Calculated properties

Crystal  System  Theory  Remark  Calculated mean energy of the majority-spin C p level in the gap (above the valence band edge) [eV]  Calculated bottom of the majority-spin C p level in the gap (above the valence band edge) [eV]  Calculated top of the majority-spin C p level in the gap (above the valence band edge) [eV]  Filling of the majority-spin C p level in the gap [%]  Share on C of the majority-spin C p level in the gap [%]
InAlP2 (P-4m2) with C on 6.25% of the In sites (6.8×10²⁰ cm⁻³)  ordered alloy, periodic array of neutral dopants, at the undoped r2SCAN lattice, site symmetry m, no spin-orbit coupling  r2SCAN meta-GGA  not checked against measurements; another form is close in energy, and other methods may prefer it  0.36  0.30  0.41  100  30